DFT results

DFT-r2SCAN gives Al₂CuFe (Fm3̄m, No. 225) a perceptual lightness L* of 81, a CIELAB a* of 0.00, a CIE b* of 11 and a chroma in the CIE L*a*b* colour space of 11.
DFT-r2SCAN gives Fe₃LaSi₂ (P6₃/mmc, No. 194) a partial DOS of La 5d states at E_F per eV and La atom of 0.49, a partial DOS of La 4f states at E_F per eV and La atom of 0.070, a partial DOS of Fe 3d states at E_F per eV and Fe atom of 0.59 and a partial DOS of Si 3p states at E_F per eV and Si atom of 0.21.
r²SCAN+rVV10 predicts that Y₈Sb₃Te₄S (R3̄m, No. 166) has an average volume per atom of 28 Å³ per atom.
DFT-r2SCAN predicts that LaNi2P2 (I4/mmm) has a partial DOS of La 5d states at E_F per eV and La atom of 0.54, a partial DOS of La 4f states at E_F per eV and La atom of 0.13, a partial DOS of Ni 3d states at E_F per eV and Ni atom of 0.66 and a partial DOS of P 3p states at E_F per eV and P atom of 0.42.
DFT-r2SCAN gives BiNiY (P6₃mc, No. 186) a perceptual lightness L* of 76, a CIELAB a* of 1, a CIE b* of 5 and a chroma in the CIE L*a*b* colour space of 6.
DFT-r2SCAN predicts that Ga₃V₁₂As (Pmmm, No. 47) has a total magnetic moment per atom of 0.0 μ_B/atom.
DFT-r2SCAN predicts that Ag2CdTiS4 (I-42m) has an in-plane (ab) electron effective mass of 0.73 m₀ and a conduction-band effective mass along c of 4.3 m₀.
DFT-r2SCAN predicts that WSb₂S (C2/m, No. 12) has an average net Bader charge per W atom of 0.94 e, an average net Bader charge per Sb atom of -0.06 e and an average net Bader charge per S atom of -0.82 e.
r²SCAN+rVV10 gives GaRbGeS₄ (P2₁, No. 4) an E_f of -0.9 eV/atom.
DFT-r2SCAN predicts that BiSn₃Nb₁₂ (Pmmm, No. 47) has a D(E_F) of 1.31 per eV per atom.
r²SCAN+rVV10 gives Bi₂La₆AsSe₃ (C2/m, No. 12) a V_zz(Bi) of 2.81 ×10²¹ V/m², a bismuth electric field gradient (EFG) asymmetry parameter of 0.33, a Bi quadrupolar coupling magnitude of 28.7 MHz, a maximum bismuth nuclear quadrupole resonance (NQR) frequency of 4.74 MHz, a V_zz(As) of 1.33 ×10²¹ V/m² and an arsenic electric field gradient (EFG) asymmetry parameter of 0.25.
DFT-r2SCAN predicts that Ta₂TiB₄ (Immm, No. 71) has a real part of the dielectric constant at a wavelength of 633 nm of 2.1 and an ε″(633 nm) of 21.